Relaxed structures from a DFT study of SiCl4 adsorbed on Si-terminated NbSi2(10-12) precovered with 13.7 Si per nm²

They can include metastable forms and reference structures, such as a clean host or a free molecule. Learned potentials proposed many of the starting structures, and made any amorphous part.

A slab (Cl4Nb27Si82), relaxed in rev-vdW-DF2 with the first 45 atoms held:
113
Lattice="14.3393 0 0 -4.658 10.7008 0 0 0 27.5" pbc="T T F"
Si 10.837 1.617 6
Si 6.56 2.243 6.037
Si -0.275 5.184 6
Si 9.787 5.81 6.037
Si 2.952 8.751 6
Si -1.325 9.377 6.037
Si 13.782 0.504 6.487
Si 2.67 4.071 6.487
Si 5.897 7.638 6.487
Nb 8.364 0.541 6.881
Si 4.105 1.081 6.863
Nb 11.592 4.108 6.881
Si 7.332 4.648 6.863
Nb 0.479 7.674 6.881
Si 10.559 8.215 6.863
Nb 0.284 2.986 7.313
Nb 3.511 6.553 7.313
Nb 6.738 10.12 7.313
Nb 1.702 0.082 7.744
Nb 4.929 3.648 7.744
Nb 8.156 7.215 7.744
Si 9.119 3.031 7.763
Si -1.993 6.598 7.763
Si 1.234 10.165 7.763
Si 12.238 1.901 8.138
Si 1.126 5.468 8.138
Si 4.353 9.035 8.138
Si 6.803 2.023 8.588
Si 2.526 2.649 8.626
Si 10.03 5.59 8.588
Si 5.753 6.216 8.626
Si -1.082 9.157 8.588
Si 8.981 9.783 8.626
Si 9.748 0.911 9.076
Si -1.364 4.478 9.076
Si 1.863 8.045 9.076
Nb 4.331 0.947 9.47
Si 0.071 1.487 9.451
Nb 7.558 4.514 9.47
Si 3.298 5.054 9.451
Nb 10.785 8.081 9.47
Si 6.525 8.621 9.451
Nb 10.589 3.393 9.901
Nb -0.523 6.96 9.901
Nb 2.704 10.526 9.901
Nb 11.998 0.482 10.325
Si 5.084 3.427 10.309
Nb 0.889 4.068 10.346
Si 8.328 7.011 10.328
Nb 4.114 7.635 10.322
Si -2.807 10.551 10.317
Si 8.212 2.277 10.701
Si 11.464 5.84 10.703
Si 0.314 9.425 10.7
Si 5.943 5.977 11.14
Si 2.789 2.442 11.171
Si 12.856 3.058 11.155
Si 1.727 6.637 11.161
Si 9.243 9.549 11.17
Si 4.931 10.169 11.187
Si 9.008 4.886 11.606
Si 5.753 1.34 11.67
Si -2.138 8.412 11.657
Nb 0.312 1.326 12.119
Si 10.41 1.904 12.112
Nb 3.541 4.957 12.068
Si -0.747 5.5 12.115
Si 2.489 9.038 12.104
Nb 6.748 8.489 12.16
Nb 3.335 0.24 12.418
Nb 6.585 3.795 12.406
Nb 9.772 7.345 12.511
Si 12.22 0.191 12.903
Si 1.227 3.774 12.88
Nb 11.206 4.434 12.927
Si 4.213 7.474 12.92
Nb 0.084 8.032 12.919
Nb 7.993 0.864 12.966
Si 7.475 6.153 13.082
Si 4.284 2.688 13.25
Si -3.558 9.687 13.358
Si 8.855 3.312 13.544
Si 12.775 2.498 13.569
Si 1 10.431 13.56
Si 1.712 6.025 13.674
Si -2.217 6.792 13.745
Si 5.332 10.122 13.82
Si 1.587 1.931 14.448
Si 8.489 8.695 14.382
Si 4.364 5.613 14.532
Si 6.008 7.659 14.614
Si -1.528 9.757 14.736
Si 13.983 0.364 14.777
Si 6.787 4.785 14.949
Si 8.857 6.27 15.13
Si 3.813 1.336 15.201
Si 1.455 7.867 15.205
Si 3.249 9.528 15.249
Si 0.792 4.183 15.278
Si -1.726 4.032 15.378
Si 6.68 0.8 15.537
Si 8.795 1.931 15.507
Si 10.07 4.192 15.509
Si -0.988 7.665 15.631
Si 10.77 0.636 15.787
Si 2.458 5.818 16.134
Si 12.805 1.748 16.374
Si 5.302 9.149 16.389
Cl -3.774 9.522 17.919
Cl 1.891 1.957 18.456
Cl -0.595 10.149 18.697
Si 2.131 0.012 19.014
Cl -2.979 10.514 20.987

A slab (Cl4Nb27Si82), relaxed in rev-vdW-DF2 with the first 45 atoms held:
113
Lattice="14.3393 0 0 -4.658 10.7008 0 0 0 27.5" pbc="T T F"
Si 10.837 1.617 6
Si 6.56 2.243 6.037
Si -0.275 5.184 6
Si 9.787 5.81 6.037
Si 2.952 8.751 6
Si -1.325 9.377 6.037
Si 13.782 0.504 6.487
Si 2.67 4.071 6.487
Si 5.897 7.638 6.487
Nb 8.364 0.541 6.881
Si 4.105 1.081 6.863
Nb 11.592 4.108 6.881
Si 7.332 4.648 6.863
Nb 0.479 7.674 6.881
Si 10.559 8.215 6.863
Nb 0.284 2.986 7.313
Nb 3.511 6.553 7.313
Nb 6.738 10.12 7.313
Nb 1.702 0.082 7.744
Nb 4.929 3.648 7.744
Nb 8.156 7.215 7.744
Si 9.119 3.031 7.763
Si -1.993 6.598 7.763
Si 1.234 10.165 7.763
Si 12.238 1.901 8.138
Si 1.126 5.468 8.138
Si 4.353 9.035 8.138
Si 6.803 2.023 8.588
Si 2.526 2.649 8.626
Si 10.03 5.59 8.588
Si 5.753 6.216 8.626
Si -1.082 9.157 8.588
Si 8.981 9.783 8.626
Si 9.748 0.911 9.076
Si -1.364 4.478 9.076
Si 1.863 8.045 9.076
Nb 4.331 0.947 9.47
Si 0.071 1.487 9.451
Nb 7.558 4.514 9.47
Si 3.298 5.054 9.451
Nb 10.785 8.081 9.47
Si 6.525 8.621 9.451
Nb 10.589 3.393 9.901
Nb -0.523 6.96 9.901
Nb 2.704 10.526 9.901
Nb 11.998 0.483 10.326
Si 5.084 3.426 10.309
Nb 0.888 4.067 10.346
Si 8.327 7.01 10.326
Nb 4.113 7.635 10.322
Si -2.806 10.551 10.319
Si 8.212 2.277 10.701
Si 11.464 5.84 10.704
Si 0.314 9.426 10.701
Si 5.941 5.975 11.136
Si 2.79 2.441 11.173
Si 12.856 3.058 11.154
Si 1.728 6.637 11.162
Si 9.243 9.551 11.169
Si 4.932 10.171 11.187
Si 9.009 4.881 11.602
Si 5.752 1.34 11.672
Si -2.136 8.412 11.658
Nb 0.312 1.326 12.123
Si 10.408 1.906 12.112
Nb 3.542 4.957 12.066
Si -0.748 5.5 12.117
Si 2.489 9.039 12.105
Nb 6.749 8.488 12.156
Nb 3.335 0.239 12.422
Nb 6.584 3.795 12.408
Nb 9.775 7.343 12.507
Si 12.216 0.192 12.904
Si 1.229 3.777 12.88
Nb 11.203 4.436 12.933
Si 4.224 7.481 12.922
Nb 0.085 8.034 12.921
Nb 7.997 0.864 12.965
Si 7.473 6.152 13.068
Si 4.282 2.687 13.257
Si -3.559 9.684 13.36
Si 12.779 2.504 13.564
Si 8.851 3.314 13.55
Si 1.002 10.434 13.563
Si 1.715 6.026 13.674
Si -2.215 6.792 13.751
Si 5.338 10.125 13.824
Si 8.482 8.688 14.378
Si 1.579 1.939 14.451
Si 4.362 5.618 14.525
Si 6.033 7.651 14.619
Si -1.532 9.757 14.741
Si 13.968 0.356 14.767
Si 6.806 4.804 14.953
Si 8.917 6.261 15.07
Si 3.794 1.339 15.213
Si 1.459 7.867 15.203
Si 3.259 9.521 15.237
Si 0.793 4.187 15.28
Si -1.721 4.022 15.383
Si 6.689 0.789 15.54
Si 8.803 1.916 15.502
Si 10.077 4.176 15.52
Si -0.982 7.666 15.633
Si 10.786 0.632 15.799
Si 2.462 5.82 16.134
Si 12.826 1.742 16.392
Si 5.308 9.146 16.383
Cl 10.245 9.172 17.779
Cl 7.91 6.926 18.555
Cl 11.134 6.096 18.687
Si 9.787 7.594 18.99
Cl 9.859 8.193 20.932

A slab (Cl4Nb27Si82), relaxed in rev-vdW-DF2 with the first 45 atoms held:
113
Lattice="14.3393 0 0 -4.658 10.7008 0 0 0 27.5" pbc="T T F"
Si 10.837 1.617 6
Si 6.56 2.243 6.037
Si -0.275 5.184 6
Si 9.787 5.81 6.037
Si 2.952 8.751 6
Si -1.325 9.377 6.037
Si 13.782 0.504 6.487
Si 2.67 4.071 6.487
Si 5.897 7.638 6.487
Nb 8.364 0.541 6.881
Si 4.105 1.081 6.863
Nb 11.592 4.108 6.881
Si 7.332 4.648 6.863
Nb 0.479 7.674 6.881
Si 10.559 8.215 6.863
Nb 0.284 2.986 7.313
Nb 3.511 6.553 7.313
Nb 6.738 10.12 7.313
Nb 1.702 0.082 7.744
Nb 4.929 3.648 7.744
Nb 8.156 7.215 7.744
Si 9.119 3.031 7.763
Si -1.993 6.598 7.763
Si 1.234 10.165 7.763
Si 12.238 1.901 8.138
Si 1.126 5.468 8.138
Si 4.353 9.035 8.138
Si 6.803 2.023 8.588
Si 2.526 2.649 8.626
Si 10.03 5.59 8.588
Si 5.753 6.216 8.626
Si -1.082 9.157 8.588
Si 8.981 9.783 8.626
Si 9.748 0.911 9.076
Si -1.364 4.478 9.076
Si 1.863 8.045 9.076
Nb 4.331 0.947 9.47
Si 0.071 1.487 9.451
Nb 7.558 4.514 9.47
Si 3.298 5.054 9.451
Nb 10.785 8.081 9.47
Si 6.525 8.621 9.451
Nb 10.589 3.393 9.901
Nb -0.523 6.96 9.901
Nb 2.704 10.526 9.901
Nb 11.997 0.483 10.326
Si 5.083 3.426 10.309
Nb 0.889 4.067 10.346
Si 8.327 7.009 10.325
Nb 4.113 7.636 10.322
Si -2.806 10.552 10.319
Si 8.213 2.278 10.702
Si 11.464 5.839 10.705
Si 0.314 9.426 10.701
Si 5.94 5.975 11.134
Si 2.79 2.441 11.173
Si 12.856 3.057 11.155
Si 1.728 6.637 11.162
Si 9.243 9.551 11.169
Si 4.932 10.171 11.186
Si 9.01 4.88 11.602
Si 5.752 1.34 11.671
Si -2.136 8.412 11.657
Nb 0.311 1.325 12.124
Si 10.409 1.906 12.113
Nb 3.542 4.957 12.066
Si -0.747 5.5 12.116
Si 2.489 9.039 12.105
Nb 6.748 8.489 12.156
Nb 3.335 0.239 12.422
Nb 6.584 3.795 12.407
Nb 9.774 7.343 12.507
Si 12.219 0.191 12.905
Si 1.23 3.775 12.88
Nb 11.205 4.436 12.934
Si 4.225 7.482 12.922
Nb 0.086 8.034 12.921
Nb 7.997 0.866 12.966
Si 7.47 6.152 13.063
Si 4.283 2.687 13.257
Si -3.559 9.684 13.36
Si 12.778 2.501 13.569
Si 8.852 3.317 13.553
Si 1.001 10.435 13.563
Si 1.716 6.025 13.673
Si -2.215 6.792 13.748
Si 5.338 10.127 13.823
Si 8.479 8.687 14.379
Si 1.579 1.937 14.452
Si 4.36 5.62 14.524
Si 6.035 7.652 14.62
Si -1.531 9.757 14.742
Si 13.974 0.35 14.775
Si 6.806 4.807 14.951
Si 8.92 6.26 15.057
Si 3.796 1.339 15.213
Si 1.462 7.867 15.201
Si 3.258 9.525 15.233
Si 0.797 4.187 15.279
Si -1.716 4.031 15.379
Si 6.688 0.792 15.538
Si 8.801 1.921 15.505
Si 10.085 4.185 15.526
Si -0.978 7.662 15.629
Si 10.785 0.637 15.795
Si 2.464 5.821 16.135
Si 12.825 1.747 16.384
Si 5.306 9.15 16.378
Cl 10.365 8.765 17.698
Cl 7.779 6.808 18.472
Si 8.973 8.326 19.127
Cl 7.838 9.975 19.493
Cl 9.924 7.75 20.83

A slab (Cl4Nb27Si82), relaxed in rev-vdW-DF2 with the first 45 atoms held:
113
Lattice="14.3393 0 0 -4.658 10.7008 0 0 0 27.5" pbc="T T F"
Si 10.837 1.617 6
Si 6.56 2.243 6.037
Si -0.275 5.184 6
Si 9.787 5.81 6.037
Si 2.952 8.751 6
Si -1.325 9.377 6.037
Si 13.782 0.504 6.487
Si 2.67 4.071 6.487
Si 5.897 7.638 6.487
Nb 8.364 0.541 6.881
Si 4.105 1.081 6.863
Nb 11.592 4.108 6.881
Si 7.332 4.648 6.863
Nb 0.479 7.674 6.881
Si 10.559 8.215 6.863
Nb 0.284 2.986 7.313
Nb 3.511 6.553 7.313
Nb 6.738 10.12 7.313
Nb 1.702 0.082 7.744
Nb 4.929 3.648 7.744
Nb 8.156 7.215 7.744
Si 9.119 3.031 7.763
Si -1.993 6.598 7.763
Si 1.234 10.165 7.763
Si 12.238 1.901 8.138
Si 1.126 5.468 8.138
Si 4.353 9.035 8.138
Si 6.803 2.023 8.588
Si 2.526 2.649 8.626
Si 10.03 5.59 8.588
Si 5.753 6.216 8.626
Si -1.082 9.157 8.588
Si 8.981 9.783 8.626
Si 9.748 0.911 9.076
Si -1.364 4.478 9.076
Si 1.863 8.045 9.076
Nb 4.331 0.947 9.47
Si 0.071 1.487 9.451
Nb 7.558 4.514 9.47
Si 3.298 5.054 9.451
Nb 10.785 8.081 9.47
Si 6.525 8.621 9.451
Nb 10.589 3.393 9.901
Nb -0.523 6.96 9.901
Nb 2.704 10.526 9.901
Nb 11.998 0.482 10.327
Si 5.083 3.427 10.308
Nb 0.889 4.067 10.346
Si 8.328 7.011 10.328
Nb 4.114 7.635 10.321
Si -2.807 10.551 10.319
Si 8.213 2.277 10.7
Si 11.465 5.84 10.703
Si 0.313 9.426 10.7
Si 5.942 5.977 11.139
Si 2.789 2.442 11.172
Si 12.856 3.057 11.155
Si 1.728 6.637 11.16
Si 9.243 9.548 11.171
Si 4.931 10.169 11.187
Si 9.009 4.885 11.605
Si 5.751 1.34 11.67
Si -2.138 8.412 11.657
Nb 0.311 1.325 12.123
Si 10.411 1.904 12.111
Nb 3.542 4.957 12.067
Si -0.747 5.5 12.115
Si 2.489 9.038 12.104
Nb 6.748 8.488 12.159
Nb 3.334 0.24 12.42
Nb 6.584 3.793 12.404
Nb 9.773 7.343 12.51
Si 12.221 0.191 12.905
Si 1.23 3.773 12.881
Nb 11.207 4.433 12.928
Si 4.217 7.476 12.919
Nb 0.085 8.033 12.916
Nb 7.995 0.864 12.964
Si 7.474 6.15 13.079
Si 4.282 2.689 13.255
Si -3.557 9.683 13.363
Si 8.854 3.313 13.542
Si 12.778 2.502 13.569
Si 1 10.434 13.559
Si 1.711 6.024 13.67
Si -2.216 6.792 13.748
Si 5.337 10.13 13.822
Si 8.485 8.685 14.381
Si 1.575 1.936 14.455
Si 4.364 5.616 14.531
Si 6.011 7.663 14.615
Si -1.523 9.754 14.736
Si 13.975 0.35 14.784
Si 6.779 4.779 14.943
Si 8.834 6.266 15.136
Si 3.799 1.339 15.209
Si 1.462 7.868 15.197
Si 3.245 9.536 15.232
Si 0.79 4.187 15.281
Si -1.728 4.032 15.381
Si 6.682 0.806 15.533
Si 8.798 1.932 15.504
Si 10.064 4.195 15.507
Si -0.973 7.664 15.624
Si 10.773 0.641 15.796
Si 2.459 5.822 16.131
Si 12.815 1.749 16.386
Si 5.288 9.156 16.379
Cl -2.999 10.248 18.147
Cl 10.876 6.957 18.422
Cl 8.267 9.009 18.4
Si 10.202 8.79 19.005
Cl 10.312 8.944 21.03
